First-principles data

Crystal & Space group & Method & Calculated bandgap energy [eV] \\
\hline
Ti5In2Bi & I4/mmm & HISS & 0.00 \\
HfTiSnS6 & Cm & LDA (VWN) & 0.36 \\